First-principles data

PBEsol gives Ti₄Cd (Fmmm, #69) (remark: doubtful: it relaxed to a cell whose proportions differ from the given one's by over 8%) a density of states within about 0.4 eV of the Fermi level of 1.131 states/eV per atom and a highest zone-centre vibration of the computed cell of 275.1 cm⁻¹.